## PtRuTa2 [C2/m], (001) surface plane, film 4.8 angstroms in thickness
BEEF-vdW results
calculated band gap: 0.00 eV

## LuO4Sb [P4/nbm]
HSE06 results
calculated band gap: 3.87 eV

## I4MoOTl [C2], atomically thin sheet, thickness of 3 layers
HSE06 results
remark: not the ground state
calculated band gap: 1.05 eV

## B10N8AsP [C222]
GFN1-xTB (tight binding) results
calculated band gap: 2.09 eV